At the r²SCAN level, AlRhCoHf (F-43m, No. 216) shows a net magnetization of 0.00 μB/atom.
At the r²SCAN level, TiHfCuS<sub>4</sub> (Imma, No. 74) shows an electric field gradient V<sub>zz</sub> at Cu of -1.26 ×10²¹ V/m², an EFG asymmetry parameter η at the Cu site of 0.64, a Cu NQCC (absolute value) of 6.68 MHz, a highest-frequency Cu NQR line of 3.56 MHz, an electric field gradient V<sub>zz</sub> at Hf of 3.32 ×10²¹ V/m² and an EFG asymmetry parameter η at the Hf site of 0.68.
According to r²SCAN, Ga<sub>5</sub>Co<sub>2</sub>Y (Immm, No. 71) has a theoretical band gap of 0.00 eV.
According to r²SCAN, BiKTe<sub>2</sub>O<sub>8</sub> (C2/c, No. 15) has a mean K Bader volume of 19.3 Å³, a mean Bi Bader volume of 17.6 Å³, a mean Te Bader volume of 8.8 Å³ and a mean O Bader volume of 14.2 Å³.
According to r2SCAN+rVV10, C6H8O5 (P2/c) has a hole effective mass along the b axis of 2.4 m_e.
At the r²SCAN level, AlMgLa<sub>4</sub> (C2/m, No. 12) shows a closest La–Al contact distance of 3.30 Å and a closest La–Mg contact distance of 3.39 Å.
According to r²SCAN, Ba3Sc2F12 (P4/mbm) has an n-type DOS effective mass of 8.6 m_e, a conduction band effective density of states N<sub>c</sub> at 300 K of 6.3e+20 cm^-3, a gap to the next-higher conduction band of 0.00 eV, an effective mass (holes) of 8.0 m_e, a m<sub>h</sub>* (DOS) of 6.5 m_e and a N<sub>v</sub> at 300 K of 4.1e+20 cm^-3.
According to r2SCAN+U+rVV10, PdMnO<sub>4</sub> (C2/m, No. 12) has a m<sub>h</sub>* (DOS) of 2.3 m_e, a N<sub>v</sub> at 300 K of 8.6e+19 cm^-3 and a spacing between the uppermost valence band and the next one of like spin of 0.25 eV.
According to r²SCAN, Pu<sub>3</sub>LiNa<sub>3</sub>S<sub>8</sub> (R-3m, No. 166) has a closest Pu–S contact distance of 2.67 Å, a closest Li–S contact distance of 2.75 Å and a closest Na–S contact distance of 2.88 Å.
According to r²SCAN, Cr<sub>2</sub>AgSe<sub>4</sub> (Fd-3m, No. 227) (remark: metallic, and in good metals electrons carry most of the heat) has a B/G ratio of 4.58, a longitudinal speed of sound of 4.01 km s⁻¹, a transverse speed of sound of 1.65 km s⁻¹, a mean sound velocity v<sub>m</sub> of 1.87 km s⁻¹, a θ<sub>D</sub> of 199 K and a theoretical minimum κ<sub>L</sub> of 0.52 W/m·K.
At the HSE level, ScBiRb<sub>2</sub>Te<sub>4</sub> (P2/m, No. 10) shows a theoretical E<sub>g</sub> (direct) of 2.16 eV, a theoretical band-gap energy (incl. SOC) of 1.37 eV and a theoretical direct band gap with SOC of 1.37 eV.
According to r²SCAN, Sn<sub>2</sub>PdBa (Cmcm, No. 63) has an imaginary part of the interband dielectric function at 0.5 eV of 41, an imaginary part of the interband dielectric function at 0.75 eV of 25, an imaginary part of the interband dielectric function at 1 eV of 19, an imaginary part of the interband dielectric function at 1.25 eV of 14, an imaginary part of the interband dielectric function at 1.5 eV of 13 and an imaginary part of the interband dielectric function at 2 eV of 11.
According to r²SCAN, AuPd<sub>6</sub>V (P4/mmm, No. 123) has a N(E<sub>F</sub>) of 0.99 per eV per atom.
According to r²SCAN, Na<sub>2</sub>Si<sub>2</sub>O<sub>5</sub> (Pbcn, No. 60) has a closest Si–O contact distance of 1.59 Å and a closest Na–O contact distance of 2.28 Å.
At the r2SCAN+U level, V<sub>5</sub>P<sub>6</sub>O<sub>24</sub>Te (P1, No. 1) shows a net magnetization of 0.08 μB/atom.
In experiments on SnCa2 (PbCl2 type, Pnma), the band gap is 0.9 eV. At the r2SCAN+SOC level, cubic SnCa<sub>2</sub> (Fm-3m, No. 225) shows an E<sub>g</sub> (r2SCAN+SOC) of 0.79 eV.
At the r2SCAN shifted to the HSE06 gap level, NpRb<sub>2</sub>F<sub>6</sub> (P-31m, No. 162) shows a n<sub>⊥c</sub> (λ = 589 nm) of 1.43 and a c-axis refractive index at 589 nm of 1.42.
At the r²SCAN level, GaIn<sub>5</sub>Ag (C2/c, No. 15) shows a ρ × λ (worst axis) of 14.0 ×10⁻¹⁶ Ω m².
According to r²SCAN, Ca2Rh3PtSn4 (P-4m2) has an imaginary part of the interband dielectric function at 3 eV of 8.2 and an imaginary part of the interband dielectric function at 5 eV of 5.8.
At the r2SCAN+U level, Co<sub>3</sub>Ca<sub>2</sub>O<sub>8</sub> (P-1, No. 2) shows a first-order pressure coefficient of the electronic gap of -5.4 meV/GPa, a theoretical derivative of the band gap with respect to ln V of 0.79 eV, a theoretical direct-gap volume deformation potential a<sub>V</sub> of 0.38 eV, a log-log slope of magnetic moment versus volume of 0.78 and a bulk modulus of elasticity of 146 GPa.
At the r²SCAN level, Zn<sub>4</sub>La<sub>5</sub>Ca (P4/mmm, No. 123) shows a log-log slope of magnetic moment versus volume of 1.82 and a bulk modulus of elasticity of 35.5 GPa.
According to r²SCAN, GaNi<sub>2</sub>Tm<sub>6</sub> (Immm, No. 71) has an imaginary part of the interband dielectric function at 3 eV of 12 and an imaginary part of the interband dielectric function at 5 eV of 5.6.
At the r²SCAN level, Ni<sub>3</sub>Hf<sub>4</sub>As<sub>8</sub> (P-4m2, No. 115) shows an electron occupation of the 4p subshell per arsenic atom of 3.6 and a mean energy of the filled arsenic 4p states measured from the Fermi level of -4.33 eV.
According to r²SCAN, ZnIr<sub>3</sub>Ca<sub>3</sub> (Cmcm, No. 63) has a ħω_p of 2.95 eV, an rms band velocity at the Fermi level of 3.96 ×10⁵ m/s, a ρ<sub>0</sub> × λ of 24.1 ×10⁻¹⁶ Ω m², a lowest plasma frequency ω<sub>p</sub> of 2.87 eV, a largest principal plasma frequency of 3.09 eV and an electrical resistivity times electron mean free path (ρ·λ) for transport along the best axis of 19.3 ×10⁻¹⁶ Ω m².
According to r²SCAN, ZnPd<sub>6</sub>V<sub>2</sub> (Fmmm, No. 69) has an average net Bader charge per V atom of 1.28 e, an average net Bader charge per Pd atom of -0.51 e and an average net Bader charge per Zn atom of 0.47 e.
According to r²SCAN, Fe5Si (P4/mmm) has a hyperbolic window width of 0.00 eV and an average interband ε₂ between 800 and 2500 nm of 42.
At the r²SCAN level, In<sub>2</sub>MgBa<sub>4</sub> (R-3m, No. 166) shows a bulk modulus of 18 GPa.
According to r²SCAN, Ir<sub>2</sub>LaP<sub>2</sub> (P4/nmm, No. 129) has a mean La Bader volume of 18.9 Å³, a mean Ir Bader volume of 18.7 Å³ and a mean P Bader volume of 14.4 Å³.
According to r2SCAN+U, Mn<sub>2</sub>Fe<sub>3</sub>WP<sub>6</sub>O<sub>24</sub> (R3, No. 146) has a formation energy from the elements of -2.29 eV/atom.
According to r2SCAN+SOC, RbCO (I4/mmm) has an energy separation of the spin-split valence bands of 0.00 meV, a coefficient α of the SOC-induced valence-band spin splitting of 0.00 eV Å, a conduction-electron spin splitting of 0.00 meV and a spin-splitting parameter α of the conduction band of 0.00 eV Å.
According to r2SCAN shifted to the HSE06 gap, BiTb<sub>3</sub>Li<sub>4</sub>S<sub>8</sub> (R-3m, No. 166) has a n<sub>⊥c</sub> (λ = 589 nm) of 2.67 and a c-axis refractive index at 589 nm of 2.53.
At the r²SCAN level, GaZn<sub>5</sub> (Amm2, No. 38) (remark: metallic, and in good metals electrons carry most of the heat) shows a B/G ratio of 3.62, a longitudinal speed of sound of 3.63 km s⁻¹, a transverse speed of sound of 1.63 km s⁻¹, a mean sound velocity v<sub>m</sub> of 1.84 km s⁻¹, a θ<sub>D</sub> of 221 K and a theoretical minimum κ<sub>L</sub> of 0.62 W/m·K.